Computed values

According to DFT (r2SCAN), hexagonal LaRh3ZnSi (lanthanum rhodium zinc silicide) in P-6m2 has a density of 8.86 g/cm³, a cohesive energy of 5.26 eV/atom and a states at Fermi level of 0.533 per eV per atom.
According to r2SCAN+rVV10, RbReNCl5 in P-1 has a density of 3.91 g/cm³, an energy above competing phases of 46 meV/atom and a cohesive energy of 3.71 eV/atom.
At the r2SCAN+U level, cubic TlCuNiF6 (thallium copper nickel fluoride) in F-43m shows a density of 6.04 g/cm³, an energy above competing phases of 117 meV/atom and a states at Fermi level of 0.40 per eV per atom.
At the DFT (r2SCAN) level, tetragonal LiAuCl2 (lithium gold chloride) in P4_2/mcm shows a density of 4.43 g/cm³, an energy above competing phases of 90 meV/atom and a cohesive energy of 3.01 eV/atom.
As measured, LiH4BO4 (Pbca) has a density of 1.8 g/cm³ (298 K). According to r2SCAN+rVV10, monoclinic LiH4BO4 in C2 has a density of 1.89 g/cm³, an energy above competing phases of 24 meV/atom and a cohesive energy of 4.54 eV/atom.
At the DFT (r2SCAN) level, TbAuO2 in R-3m shows a density of 9.62 g/cm³ and an energy above competing phases of 68 meV/atom.
According to DFT-PBE, hexagonal LaNi2Pt3 intermetallic in P6/mmm has a density of 13.56 g/cm³, an energy above competing phases of -43 meV/atom, a cohesive energy of 5.73 eV/atom and a states at Fermi level of 0.88 per eV per atom.
At the r2SCAN+rVV10 level, monoclinic P2O2F4 in P2_1/m shows a density of 2.40 g/cm³, an energy above competing phases of 48 meV/atom and a cohesive energy of 4.47 eV/atom.
At the DFT (r2SCAN) level, rhombohedral MnAg7O2 (manganese silver oxide) in R-3m shows a density of 9.18 g/cm³, an energy above competing phases of 31 meV/atom, a cohesive energy of 3.47 eV/atom and a states at Fermi level of 0.31 per eV per atom.
According to r2SCAN+U, orthorhombic Fe3O2F5 in C222_1 has a density of 4.38 g/cm³.
At the r2SCAN+rVV10 level, cubic Cs2KAgCl6 (cesium potassium silver chloride) in Fm-3m shows a density of 3.33 g/cm³, an energy above competing phases of 70 meV/atom and a cohesive energy of 2.95 eV/atom.
According to DFT (r2SCAN), Rb2LiScSb2 in Ibam has a density of 3.70 g/cm³, an energy above competing phases of -56 meV/atom and a cohesive energy of 2.89 eV/atom.
At the DFT (r2SCAN) level, K2P3 in Fmmm shows a density of 1.98 g/cm³, an energy above competing phases of -36 meV/atom and a cohesive energy of 2.94 eV/atom.
Experimentally, AuIn2 (Fm-3m) has a density of 10.3 g/cm³. According to DFT-PBE, AuIn2 in P63/mmc has a density of 8.84 g/cm³, an energy above competing phases of 195 meV/atom, a cohesive energy of 2.61 eV/atom and a states at Fermi level of 0.25 per eV per atom.
According to DFT (r2SCAN), cubic ZrRuSb (zirconium ruthenium antimonide) in F-43m has a density of 8.29 g/cm³, a cohesive energy of 5.51 eV/atom and a states at Fermi level of 1.32 per eV per atom.
According to r2SCAN+U, monoclinic Ca4FeO5 (calcium iron oxide) in C2/m has a density of 3.79 g/cm³.